Computed values

r2SCAN meta-GGA gives GdMg11TiSi11O36 [Pm] a ΔHf of -2.8 eV atom⁻¹.
r2SCAN meta-GGA predicts that Ag7Al7TcHF32 [P1, #1] has a ΔHf of -2.8 eV atom⁻¹.
r2SCAN meta-GGA predicts that Sr2NiSi2 [P21/m, #11] has a ΔHf of -0.5 eV atom⁻¹.
r2SCAN+rVV10 predicts that LiInGeSe4 [I-4, #82] has a ΔHf of -0.7 eV atom⁻¹.